First-principles data

Within HSE06-D3(BJ)//r²SCAN+rVV10, an inhibitor layer of 1,3-diisopropylimidazol-2-ylidene (bound by IiPr → IiPr*) on a-Al₂O₃ with an OH site density of 7.2 sites/nm² (1.11 nm² supercell) (remark: r2SCAN+rVV10 missed its lab check on layers' densities and losses; one more molecule would fit; one patch of a glass that a learned potential made; the slab has a lower form) is found to have a saturation coverage (until sites run out or further molecules gain over 0.5 eV less than the first) of 0.9 molecules per nm².
An inhibitor layer of hexanethiol (bound by HexSH + OH* → C6H13S* + H2O) on a-SiO₂ with an OH site density of 4.1 sites/nm² (1.45 nm² supercell) was studied in HSE06-D3(BJ)//r²SCAN+rVV10 (remark: r2SCAN+rVV10 missed its lab check on layers' densities and losses; one patch of a glass that a learned potential made; the full layer is unfavourable at 200 °C and 100 Pa; the slab has a lower form; this layer may not form), where its saturation coverage (until sites run out or further molecules gain over 0.7 eV less than the first) equals 3.4 molecules per nm².
Within optB88-vdW//r²SCAN+rVV10, an inhibitor layer of butylphosphonic acid (bound by BuPO3H2 → PC4H10O3* + ½ H2) on clean Cu(111) surface (1.48 nm² supercell) (remark: r2SCAN+rVV10 missed its lab check on layers' densities and losses) is found to have a saturation coverage (until sites run out or further molecules gain over 1.0 eV less than the first) of 5.4 molecules per nm².